Q: What does SevenNet-l3i5 (machine-learned potential) give for Y3Sc4N7 (space group Cm, #8) (-1% biaxial strain in the (001) plane)?
A: The energy relative to the unstrained cell is 3.137 meV/atom and the mean in-plane stress, positive in tension is -3.911 GPa.

Q: What does rSCAN give for WMo3N2 (space group Pmm2, #25)?
A: The theoretical band gap is 0.00 eV.

Task: estimate the PBE+D3(BJ) result for WMoS4 (space group P-6m2, #187) (+1.2% uniaxial strain along [0001]).
Answer: static dielectric constant 12.0

Task: estimate the r2SCAN+D4 result for CuAu-ordered GaAlAs2 (space group P-4m2).
Answer: volume 22.6 Å³ per atom

Task: estimate the PBEsol result for B3Al5N8 (space group Pm, #6).
Answer: formation energy -1.13 eV per atom

Q: What does PBE give for InGaSb2 (space group P3m1, #156) (at 3 GPa)?
A: The volume is 31.5 Å³ per atom.

Q: What does PET-OMat-S+D3(BJ) (machine-learned potential) give for ZnSnS3 (space group R-3)?
A: The elastic constant C44 is 5.90 GPa and the Poisson's ratio (Hill average) is 0.325.

Q: What does PBEsol+D3 give for In2GaP3 (space group I-4m2, #119)?
A: The volume is 23.2 Å³ per atom.